First-principles data

cubic Be4Te3O (P-43m); r2SCAN; heat of formation: -0.66 eV/atom
rhombohedral Pb2ScLiO6 (R3); SevenNet-l3i5 (machine-learned potential); heat of formation: -1.68 eV/atom
orthorhombic CdBa2O3 (Immm); SCAN+rVV10; heat of formation: -2.29 eV/atom
cubic Sn2Ir (Fm-3m); RPA@r²SCAN; heat of formation: -0.33 eV/atom
hexagonal ordered Hf2In0.5Al0.5 (P-6m2); LAK; heat of formation: -0.17 eV/atom
tetragonal Au2VNb2 (I4/mmm); PBEsol; heat of formation: -0.14 eV/atom
tetragonal Hg4CsP2As (P4/mmm); optB88-vdW; heat of formation: -0.10 eV/atom
W2CrSe4Te2 (P3m1); r²SCAN+rVV10 (remark: not the ground state; doubtful); heat of formation: -0.39 eV/atom
tetragonal IrCa2H5 (I4mm); SCAN (remark: doubtful: it includes the strain energy of another functional's geometry); heat of formation: -0.74 eV/atom
tetragonal NiNbGe (I4/mmm); HSE06 (remark: doubtful: it includes the strain energy of another functional's geometry); heat of formation: -0.52 eV/atom
rhombohedral BaHfS3 (barium hafnium sulfide) (R-3c); PBEsol; heat of formation: -1.91 eV/atom
orthorhombic YSc2N3 (Pmmn); PET-OMAD-S (machine-learned potential); heat of formation: -1.98 eV/atom